Rh3Nb in Pm-3m, no. 221 by RPBE → a-axis length 3.913 angstrom [measured: a = 3.865 Å (L1_2)]